First-principles data

## RbAgC2 (P4/mmm), (110) surface, 9.5 Å film
r2SCAN results
calculated energy gap: 2.77 eV

## Ru4Rh3Ni (P-6m2)
PBEsol results
wavenumber of the lowest-lying optical phonon at the Brillouin zone centre (negative if imaginary): 56.94 1/cm

## ZnSnO$_3$ (zinc tin trioxide) (Pnc2), (010) surface, t$_{film}$ = 15.6 Å
mBEEF results
valence band maximum below the vacuum level: 6.31 eV

## Sc$_4$TiN$_5$ (I4/mmm), neutral Ti vacancy ($\mathrm{V_{Ti}}$), 50-site supercell, all Δμ = 0 relative to the elemental phases
SCAN+rVV10 results
remark: doubtful: it includes the strain energy of another functional's geometry
E$_{form}$: 4.52 eV

## Pd8AuIn2 (C2/m), (001) surface, 12.1 Å film
r2SCAN results
WF: 4.42 eV

## CuAs$_7$PS$_7$Br (P2$_1$/c)
HSE06+D3(BJ) results
formation energy: -0.25 eV per atom

## ordered BaSe$_{0.25}$Te$_{0.75}$ (Cmmm)
HSE06 results
volume: 41.8 Å3/atom

## RhCu2Al4 (Cmmm)
M06-SX results
DOS within ~0.4 eV of E$_F$: 0.176 states/eV per atom

## HfSn$_2$PtSe$_8$, Ga incorporated on the Sn sublattice ($\mathrm{Ga_{Sn}}$) (site 2 of 2) in a sheet, substituted fraction x = 1/6
r2SCAN results
calculated largest spacing between adjacent energy levels near the Fermi level: 1.022 eV
calculated energy separation between the highest filled and lowest empty states: 0.000 eV

## Ta$_4$Mo$_3$ (I4/mmm), neutral Ta vacancy ($\mathrm{V_{Ta}}$) (8-fold site), 35-atom supercell, Mo-rich conditions
PBEsol results
E$_{form}$: 4.65 eV

## Sc$_3$NiC$_4$ (Immm), Ti incorporated on the Sc sublattice ($\mathrm{Ti_{Sc}}$) (8-fold site), substituted fraction x = 1/12
PBEsol results
DOS within ~0.4 eV of E$_F$: 0.321 states/eV per atom

## In$_4$Bi$_3$ (R$\bar{3}$), neutral C interstitial ($\mathrm{C_{i}}$), calculated in a cell of 28 atoms
PBEsol results
DOS within ~0.4 eV of E$_F$: 0.469 states/eV per atom

## InAl3As2Sb2 (P-4m2)
r2SCAN results
a: 4.268 angstrom
lattice constant c: 12.05 angstrom

## Fr$_5$AgSb$_2$ (R$\bar{3}$m), As incorporated on the Sb sublattice ($\mathrm{As_{Sb}}$), substituted fraction x = 1/8
HSE06 results
calculated largest spacing between adjacent energy levels near the Fermi level: 0.714 eV
calculated energy separation between the highest filled and lowest empty states: 0.714 eV

## Nb$_4$Ru$_8$Li$_3$In (Pm$\bar{3}$m)
revTPSS results
remark: doubtful: it includes the strain energy of another functional's geometry
formation energy: -0.02 eV per atom

## Zn$_2$In$_3$ (P6$_3$/mmc), Cd incorporated on the In sublattice ($\mathrm{Cd_{In}}$) (10-fold site), substituted fraction x = 1/18
r2SCAN results
a: 4.481 angstrom
lattice constant c: 12.85 angstrom
average distance from the dopant site to its 10 nearest neighbors: 3.083 angstrom
relative change in volume per atom: -0.602 %

## TiIrPt (P63/mmc), (10-10) surface, 11.3 Å film
vdW-DF3-opt2 results
remark: doubtful: it includes the strain energy of another functional's geometry
surface energy: 2.29 J/m^2

## double perovskite La$_2$NiTiO$_6$(010) slab, t$_{film}$ = 5.5 Å
r²SCAN+rVV10 results
magnetic moment: 0.20 μB per atom

## Pd$_4$Sn (Fdd2), neutral Pd vacancy ($\mathrm{V_{Pd}}$) (12-fold site), calculated in a cell of 30 atoms
SG4 results
DOS within ~0.4 eV of E$_F$: 0.638 states/eV per atom

## AuCoS$_2$(11$\bar{2}$0) slab (P6$_3$/mmc), t$_{film}$ = 8.3 Å
HSEsol results
calculated energy gap: 1.08 eV

## Cd$_6$SSe$_2$Te$_3$ (Pmm2), As incorporated on the Se sublattice ($\mathrm{As_{Se}}$), substituted fraction x = 1/4
HSE06 results
calculated largest spacing between adjacent energy levels near the Fermi level: 1.017 eV
calculated energy separation between the highest filled and lowest empty states: 0.000 eV

## IrCo10Ni3 (P3m1), Cu substituting for Ni (site 1 of 3), 16.7% Cu
PBEsol results
DOS within ~0.4 eV of E$_F$: 1.058 states/eV per atom
spin polarization near E$_F$: -44.59 %
total spin magnetic moment of the cell: 35.82 Bohr magnetons
largest local spin magnetic moment μ$_{spin}$: 1.761 Bohr magnetons

## CoCu$_2$Al$_4$, thin (100)-oriented layer, film thickness ~12 Å, plane indexed on the ordered lattice, Sn replacing the outermost Al atoms
PBEsol results
WF: 4.16 eV

## Cs$_2$CdSnCl$_6$ (Fm$\bar{3}$m), S incorporated on the Cl sublattice ($\mathrm{S_{Cl}}$), substituted fraction x = 1/18
PBEsol results
substitution energy E$_{sub}$: 2.14 eV

## Si2CGe (Pmm2), neutral Si vacancy (site 5 of 6), 48-atom cell, from the pure elements
PET-OMAD-S (machine-learned potential) results
E$_{form}$: -0.55 eV

## CrHfAs$_2$ (P$\bar{3}$m1), Sc incorporated on the Hf sublattice ($\mathrm{Sc_{Hf}}$), substituted fraction x = 1/8
r2SCAN results
DOS within ~0.4 eV of E$_F$: 0.430 states/eV per atom
total spin magnetic moment of the cell: 0.000 Bohr magnetons
largest local spin magnetic moment μ$_{spin}$: 3.152 Bohr magnetons

## Cs$_3$F$_2$Cl(10$\bar{1}$0) slab (P$\bar{3}$m1), t$_{film}$ = 11.4 Å
SevenNet-l3i5 (machine-learned potential) results
surface energy: 0.27 J/m^2

## Ag$_5$In (R3m), Sn incorporated on the In sublattice ($\mathrm{Sn_{In}}$), substituted fraction x = 1/4
r2SCAN results
remark: doubtful
DOS within ~0.4 eV of E$_F$: 0.246 states/eV per atom

## Mn$_4$AlC$_2$As (P$\bar{6}$m2)
LDA results
DOS within ~0.2 eV of E$_F$: 0.638 states/eV per atom
spin polarization near E$_F$: -16.31 %
largest local spin magnetic moment μ$_{spin}$: 1.942 Bohr magnetons

## Mo$_2$NiAl$_5$ (P4/mmm)
HSE12 results
DOS within ~0.4 eV of E$_F$: 0.297 states/eV per atom

## Ti$_4$TaRu$_5$(110) slab (P4/mmm), t$_{film}$ = 4.3 Å
r2SCAN results
surface energy: 2.51 J/m^2

## Ta$_5$Nb$_7$ (Cmmm), neutral Nb on the Ta site ($\mathrm{Nb_{Ta}}$) (site 2 of 3), calculated in a cell of 24 atoms
PBEsol results
DOS within ~0.4 eV of E$_F$: 1.363 states/eV per atom